{"compound": "α-cristobalite SiO2(101) with a single-silanol density of 4.9 nm⁻²", "system": "band of the O-H stretch of weakly hydrogen-bonded OH bonded to Si (the higher in wavenumber of 2 such; 2 modes per cell) at the reacting site before the step O-SiMe3* + SiCl4 → O-SiCl3* + SiMe3Cl (earlier: SiMe3(NMe2) binds at O-H and loses NMe2 as HNMe2), cell area 1.6 nm²", "method": "rev-vdW-DF2", "mean bond length ⟨r⟩ of the stretching bonds [Å]": 0.977}
{"compound": "NbSi2", "space_group": "P6222", "system": "dissolved Os, rich limits set by the pure elements or spontaneous vacancies, ignoring other compounds", "method": "DFT-r2SCAN", "remark": "this method missed its lab check; this route is in doubt", "equilibrium activation energy for diffusion by the Nb vacancy mechanism, relative to its most stable site (Nb-rich limit) [eV]": 8.78, "Q (V_Nb mechanism, equilibrium, Si-rich, from the most stable site) [eV]": 7.18}
{"compound": "aluminum nitride (AlN)", "system": "Pd_{Al}, charge +1, spin 1, about C3v symmetry, nucleus: Pd with 4 N at 2.00 to 2.05 Å, part of the defect and with the most spin", "method": "PBEsol on HSE06 geometries", "remark": "transition-metal guests' couplings missed their lab check; the orbital term is left out, and may be large", "¹⁰⁵Pd axial hyperfine constant b (with A∥ = a + 2b) [MHz]": 21.9}
{"compound": "gaseous Ru(allyl)Cl(CO)", "system": "name: (allyl)(carbonyl)chlororuthenium", "method": "G0W0@ωB97X-D3(BJ)//ωB97X-D3(BJ)", "remark": "not checked against measurements", "EB of occupied level 13 (numbered from the HOMO, degenerate levels grouped) [eV]": 15.8, "EB of occupied level 14 (numbered from the HOMO, degenerate levels grouped) [eV]": 15.9, "EB of occupied level 15 (numbered from the HOMO, degenerate levels grouped) [eV]": 17.4, "EB of occupied level 16 (numbered from the HOMO, degenerate levels grouped) [eV]": 18.9, "EB of occupied level 17 (numbered from the HOMO, degenerate levels grouped) [eV]": 19.8, "EB of occupied level 18 (numbered from the HOMO, degenerate levels grouped) [eV]": 22.7}
{"compound": "AlCTi2", "space_group": "P63/mmc", "system": "Sb_{C}", "method": "RPBE on r2SCAN geometries", "remark": "not checked against measurements", "Sb impurity formation energy, referenced to bulk Sb and diamond [eV]": 6.39}
{"compound": "SiH3SiH2 adsorbed on Ni/Si-terminated NiSi(010) (axes b < a < c)", "method": "rev-vdW-DF2", "nearest surface Si distance from adsorbate H [Å]": 1.66}
{"compound": "hexagonal La2O3", "space_group": "P-3m1", "system": "Ge on La's site, charge -2, spin 1/2, about C1 symmetry, nucleus: Ge with 2 O at 1.94 to 1.98 Å and 1 La at 3.25 Å, part of the defect and with the most spin", "method": "PBEsol on HSE06 geometries", "remark": "this charge is never the stable one; the sign means little, as η is near 1", "CQ(⁷³Ge) [MHz]": 35.7}
{"compound": "clean rutile-type GeO2(110)", "system": "etch step Cl2(g) → Cl (on 1 Ge) + Cl (on 1 O) (Cl2 breaking its Cl-Cl bond), 1.07 nm² surface cell", "method": "RPBE//r2SCAN+rVV10", "remark": "not checked against measurements; sensitive to the slab's thickness", "E_ads of the reactant (negative if bound) [eV]": 0.15, "energy of reaction (infinitely separated reactants to product) [eV]": 0.37}